Computed values

1. α-Al2O3 (0001), clean surface, etch step CH3Cl(g) → CH3 (on 1 O) + Cl (on 1 Al), with the surface's O-Al and O-Al formed (CH3Cl breaking its C-Cl bond), cell area 1.37 nm²: ωB97M-V//r2SCAN+rVV10 (remark: not checked against measurements) activation barrier (from the adsorbed state) 1.32 eV, transition-state energy (relative to the separated reactants) 0.39 eV, reverse barrier 2.25 eV
2. Si0.5Ge0.5(100)-(2×1), with one Cl on each dimer atom, etch step (*Si)GeCl3 + *Si-Cl → *Si-*Si + GeCl4(g), where the two that stay were already bonded before the step (GeCl4 leaving, with a neighbour's Cl; once the site has reacted with 2 HCl), at the Ge that starts bonded to Cl at 2.15, Cl at 2.15, Cl at 2.15 and Si at 2.43 Å, whose 2.43 Å bond breaks, 1.22 nm² cell: HSE06-D3(BJ)//r2SCAN+rVV10 (remark: r2SCAN+rVV10 missed its lab check on barriers; includes the strain of a crowded layer; one random arrangement of the alloy) activation barrier 1.92 eV, overall barrier (largest rise from any state to a later one, desorption included) 2.14 eV
3. otherwise H-covered Ge(001)-2×1, reaction Si(SiH3)4(g) → Si(SiH3)3* + SiH3* (dissociative adsorption) at the two atoms of one dimer (bare Ge and bare Ge), 2.56 nm² cell: HSE06-D3(BJ)//r2SCAN+rVV10 with a ωB97M-V cluster correction (remark: r2SCAN+rVV10 missed its lab check on barriers; a lower path may exist) activation barrier (from the adsorbed state) 1.11 eV, transition-state energy (relative to the separated reactants) 0.31 eV, reverse barrier 2.91 eV, overall barrier (largest rise from any state to a later one) 1.11 eV
4. hydroxylated (101) surface of α-cristobalite SiO2, 4.9 OH nm⁻², all single silanols, reaction O-H* + SbCl3 → O-SbCl2* + HCl (first ligand exchange), surface supercell of 1.63 nm²: ωB97M-V//r2SCAN+rVV10 (remark: r2SCAN+rVV10 missed its lab check on barriers) activation barrier (from the adsorbed state) 0.63 eV, transition-state energy (relative to the separated reactants) -0.05 eV, reverse barrier (from an intermediate) 0.17 eV, overall barrier (largest rise from any state to a later one, desorption included) 0.81 eV
5. β-Si3N4(0001) with 6.0 OH and 6.0 NH per nm², etch step (*N)SiF3 + HF(g) + HF(g) → *NH + HF(g) + SiF4(g) (HF breaking the last Si-N back bond, with a second HF as the proton's relay; once the site has reacted with 2 HF), 1.50 nm² cell: r2SCAN+rVV10 (remark: this method missed its lab check on barriers; the adsorbed state has already changed a bond; the surface is metastable, as it has a lower form) activation barrier (from the adsorbed state) 1.47 eV
6. bare (-111) surface of monoclinic HfO2, reaction InMe2* → InMe* + Me* (further dissociation; following InMe3 → InMe2* + Me*; the grafted In is bonded to two O of the surface), simulation cell of area 1.31 nm²: RPBE//r2SCAN+rVV10 (remark: not checked against measurements) activation barrier 1.37 eV, reverse barrier 0.03 eV
7. hydrogen-covered (11-20) surface of 4H-SiC, reaction AlCH3(g) + H* → AlH(CH3)* (insertion in a surface bond) at a surface Si atom, simulation cell of area 1.07 nm²: r2SCAN+rVV10 (remark: not checked against measurements) activation barrier (from the adsorbed state) 0.96 eV, transition-state energy (relative to the separated reactants) 0.52 eV, reverse barrier 1.81 eV, overall barrier (largest rise from any state to a later one) 0.96 eV
8. W(110)-(2×1)-O surface (0.5 ML, threefold hollow sites), reaction AlMe3 → AlMe2* + Me* (dissociative adsorption), surface supercell of 1.13 nm²: r2SCAN+rVV10 (remark: this method missed its lab check on barriers; no saddle was found; the barrier from the intact adsorbed state is unknown) activation barrier (from the start of the path) 0.00 eV
9. ScF3(100), fivefold site, ligand transfer F* + AlCl(CH3)2 → Cl* + AlF(CH3)2, which hands Cl to a top Sc atom (originally bonded to 5 F; already with 2 Cl in place of as many F), cell area 1.62 nm²: RPBE//r2SCAN+rVV10 (remark: r2SCAN+rVV10 missed its lab check on barriers; a lower path may exist; other bonds change too; the barrier may be largely the molecule's release from another site) activation barrier (from the adsorbed state) 1.59 eV, transition-state energy (relative to the separated reactants) 0.63 eV, reverse barrier (from the adsorbed products) 0.61 eV, overall barrier (largest rise from any state to a later one, desorption included) 1.59 eV
10. clean GaP(110), reaction Mg(C5H5)2(g) → MgC5H5* + C5H5* (dissociative adsorption; MgC5H5 goes to the Ga atom and C5H5 to the P atom) at two top atoms that face each other across a trough (bare Ga and bare P), 1.25 nm² cell: ωB97M-V//r2SCAN+rVV10 (remark: r2SCAN+rVV10 missed its lab check on barriers; the saddle covers only part of the step) activation barrier (from the adsorbed state) 1.30 eV, transition-state energy (relative to the separated reactants) 0.20 eV, reverse barrier (largest rise from a minimum to a saddle) 0.37 eV, overall barrier (largest rise from any state to a later one) 1.30 eV
11. hydroxylated cubic bixbyite Y2O3(111) with 3.1 bridging OH groups per nm², reaction O-H* + AlMe3 → O-AlMe2* + CH4 (first ligand exchange), surface supercell of 1.94 nm²: RPBE//r2SCAN+rVV10 (remark: r2SCAN+rVV10 missed its lab check on barriers; a lower path may exist) activation barrier (from the adsorbed state) 1.16 eV, transition-state energy (relative to the separated reactants) -0.07 eV, reverse barrier (from the adsorbed products) 1.11 eV
12. LiF(100), ligand transfer F* + TaCl5 → Cl* + TaFCl4, which hands Cl to a top Li atom (originally bonded to 5 F), 1.18 nm² cell: ωB97M-V//r2SCAN+rVV10 (remark: r2SCAN+rVV10 missed its lab check on barriers; a higher saddle may lie on the way; a lower path may exist; the saddle may be that of another motion) activation barrier (from the adsorbed state) 0.84 eV, transition-state energy (relative to the separated reactants) -0.57 eV, reverse barrier (from the adsorbed products) 0.68 eV, overall barrier (largest rise from any state to a later one, desorption included) 1.34 eV